DFT results

- monoclinic ZrO2 (space group P21/c), Mg on Zr's site next to a vacancy of O, charge -1, spin 1/2, on the O site with 3 Zr at a mean 2.09 Å, about C1 symmetry, nucleus: O with 3 Zr at 2.09 to 2.24 Å and 1 Mg at 2.36 Å, 4.46 Å from the atom with the most spin: HSE site-projected net spin of p character (PAW sphere) 0.015 electrons
- sapphire (aluminum(III) oxide), pair made of a Mg atom occupying an Al lattice site and a Zr atom occupying an Al lattice site, charge +1, spin 1/2, about C1 symmetry, nucleus: O with 3 Al at 1.86 to 1.95 Å and 1 Mg at 2.10 Å, 2.71 Å from the atom with the most spin: HSE site-projected net spin of p character (PAW sphere) 0.019 electrons
- wurtzite gallium mononitride (space group P6_3mc), pair made of a Ca atom occupying a Ga lattice site and a Si atom occupying a Ga lattice site, charge +1, spin 1/2, about C1 symmetry, nucleus: N with 4 Ga at 1.93 to 1.96 Å, 2.89 Å from the atom with the most spin: HSE site-projected net spin of p character (PAW sphere) 0.045 electrons
- o-hafnium(IV) oxide (space group Pca2_1), pair made of a F atom occupying an O lattice site and a Sc atom occupying a Hf lattice site, charge +1, spin 1/2, on the O site with 3 Hf at a mean 2.10 Å, about C1 symmetry, nucleus: O with 3 Hf at 2.03 to 2.23 Å, 2.56 Å from the atom with the most spin: HSE (remark: a lower, rearranged state exists; the electron may be partly the host's own) site-projected net spin of p character (PAW sphere) 0.089 electrons
- rutile tin(IV) oxide (space group P4_2/mnm), Ag atom occupying a Sn lattice site, charge -1, spin 1, about D2h symmetry, nucleus: O with 2 Sn at 2.02 Å and 1 Ag at 2.12 Å, 2.12 Å from the atom with the most spin, mean of 2 alike: HSE site-projected net spin of p character (PAW sphere) 0.128 electrons
- α-quartz SiO2 (space group P3221), Ga on Si's site next to Ge on Si's site, charge +1, spin 1, about C1 symmetry, nucleus: O with 2 Si at 1.59 to 1.64 Å, 4.88 Å from the atom with the most spin: HSE site-projected net spin of p character (PAW sphere) 0.064 electrons
- HfSiO4 (space group I41/amd), F on O's site next to N on O's site, charge +1, spin 1/2, about Cs symmetry, nucleus: N with 1 Si at 1.74 Å and 2 Hf at 2.19 to 2.28 Å, part of the defect and with the most spin: HSE site-projected net spin of p character (PAW sphere) 0.541 electrons
- wurtzite aluminium nitride, pair made of an O atom occupying a N lattice site and a Ti atom occupying an Al lattice site, charge 0, spin 1, about Cs symmetry, nucleus: N with 3 Al at 1.85 to 1.86 Å and 1 Ti at 2.14 Å, 2.14 Å from the atom with the most spin: HSE site-projected net spin of p character (PAW sphere) -0.002 electrons